First-principles data

MgV₃O₄F₄ [No. 6] by TPSS => largest local magnetic moment (spin contribution) 1.717 Bohr magnetons
Ti₃V₂C₅, (010) surface slab, about 8 Å thick, with Cr for the outermost Ti by PBEsol (remark: doubtful) => largest local magnetic moment (spin contribution) 0.281 Bohr magnetons